At the r2SCAN level, In3AlSb4 in R3m shows a formation energy from the elements of -0.2 eV atom⁻¹. At the TPSS level, neutral Va_{Rb} (site 1 of 2) in CsRb2YI6 in R3 (vs. pure elements, 30 atoms/cell) (remark: doubtful: it includes the strain energy of another functional's geometry) shows a ΔEf of 4.0 eV. At the HSE06 level, a film, in (11-20) orientation, of PbSnTe2 (thickness ≈ 9 Å, indexed as {110} in the underlying cubic cell, Se substituted for the outermost Te) shows a conduction band minimum below the vacuum level of 3.7 eV. At the rVV10 level, a free-standing 2D crystal of β-As2Te3 (3-layer slab) shows an electron effective mass of 0.05 m0. According to rVV10, Hf3S4Te2 in P3m1 has a density of states within about 0.4 eV of the Fermi energy of 0.240 states/eV per atom. According to vdW-DF2, the (010) surface of Pb3CdSnTe5 in Cm (6.7 Å film) has an ionisation energy of 5.0 eV. At the PET-MAD-S 1.6 (machine-learned potential) level, ZrIrAs in P-62m shows a volume of 17 Å3/atom. At the PBEsol+DMFT level, Lu_{Mn} in MnCo2Ge in Fm-3m (site fraction 1/8) shows a largest paramagnetic-state d-shell local moment at long times of 3.482 Bohr magnetons and a maximum instantaneous local moment of a d shell of 3.651 Bohr magnetons. At the MS1 level, a film, in (100) orientation, of ScHfSn (thickness ≈ 8 Å, indexed as {110} in the underlying tetragonal cell) shows a work function of 3.7 eV. At the HISS level, the (110) surface of Zr3Ag5 in P4/mmm (9.4 Å film) shows a work function of 4.2 eV. At the r2SCAN+rVV10 level, a Ta3WMo2(110) slab in P4/mmm (film 4.5 angstroms in thickness) shows a surface energy of 3.3 J m-2. At the PBEsol level, Co4PdNi3 in C2/m shows a longitudinal wave velocity of the polycrystalline aggregate of 6.152 km s⁻¹, a polycrystalline shear wave velocity of 3.287 km s⁻¹ and a θD from elastic constants of 491.3 K. At the r2SCANh level, Pd_{Hg} in stannite-type Cu2HgGeS4 (site fraction 1/4) shows a calculated E_LUMO − E_HOMO of 0.000 eV. According to r2SCAN, neutral Sr_{i} in SrLaSi4 in I-4m2 (30 atoms/cell) has a largest atomic shift in the host crystal of 0.550 Å. At the MACE-MPA-0+D3(BJ) (machine-learned potential) level, a RbBa2TaO5(100) slab in Immm (film 4.0 angstroms in thickness) shows a surface energy of 0.6 J m-2. At the r2SCAN level, In_{Mg} (site 2 of 2) in ordered Mg0.75Zn0.25O in C2/c (site fraction 1/12) (remark: doubtful) shows a substitution energy of 5.5 eV. At the optB88-vdW level, Ti3Cu2Al in P4/mmm shows a density of states within about 0.4 eV of the Fermi energy of 1.066 states/eV per atom. According to r2SCAN-L, Rb2MoBr5I in I4mm has a density of states within about 0.4 eV of the Fermi energy of 0.370 states/eV per atom, an electron spin polarization in an energy window around EF of 96.47 % and a maximum spin magnetic moment on a single atom of 1.747 Bohr magnetons. At the mBEEF level, In2Ga2P3As in P3m1 (remark: doubtful: it includes the strain energy of another functional's geometry) shows a formation energy from the elements of -0.3 eV atom⁻¹. According to r2SCAN, a RuCuAl4(100) slab in P4/nbm (film 11.9 angstroms in thickness) (remark: doubtful) has a density of states within about 0.2 eV of the Fermi energy of 0.375 states/eV per atom. At the LDA level, a ScSe2(001) slab in C2/m (film 10.4 angstroms in thickness) shows a calculated minimum direct energy gap of 0.876 eV. At the r2SCAN level, Cu3GeTe4 in I-42m shows a density of states within about 0.4 eV of the Fermi energy of 0.426 states/eV per atom. At the PBEsol level, an AgCl(11-20) slab in R3m (film 10.4 angstroms in thickness) (remark: doubtful: the cells may differ in a second way, such as a distortion that only some of them made, so their differences needn't come from the stated change) shows a surface energy of 0.1 J m-2. At the rVV10 level, a sheet of NiPSe3 in C2/m (2 layers) (remark: not the ground state) shows a work function of 5.1 eV. According to r2SCAN, an YFe6Si6(10-11) slab in P6/mmm (film 3.7 angstroms in thickness) has a surface energy of 1.9 J m-2. According to HSE06, a Sc4PtAu2Zn(11-20) slab in R-3m (film 4.7 angstroms in thickness) has a work function of 3.8 eV. At the r2SCAN level, neutral Ru_{Ti} (8-fold site) in Ti3TaRu2 in P4/mmm (24 atoms/cell) shows a density of states within about 0.4 eV of the Fermi energy of 0.815 states/eV per atom. At the PBEsol level, Ru_{Ir} (next to 4 Ir and 8 Nb) in Nb3Ir4Zn in P4/mmm (site fraction 1/16) shows a density of states within about 0.4 eV of the Fermi energy of 0.795 states/eV per atom. At the PET-OMat-S (machine-learned potential) level, B2 TiCo shows a volume of 13 Å3/atom. At the r2SCAN level, La2Ag2SiSn in P3m1 shows a calculated band gap of 0.0 eV. At the optB86b-vdW level, a neutral Mo vacancy in MoVSe4 in Pmma (24-atom cell, from the pure elements) (remark: doubtful: it includes the strain energy of another functional's geometry) shows a ΔEf of 3.6 eV. According to rVV10, a neutral Ti vacancy in TiN3Cl3 in P-1 (28-atom cell) has a total spin magnetic moment of the cell of 2 Bohr magnetons and a maximum spin magnetic moment on a single atom of 0.401 Bohr magnetons.